Simulation summary

Crystal & Symmetry & Method & Largest lasting moment of a d shell in the paramagnet [μB] & Largest instantaneous moment of a d shell [μB] & Mass enhancement of the quasiparticles \\
\hline
ScFe₄Au & F4̄3m & PBEsol+DMFT & 1.767 & 2.349 & 4.212 \\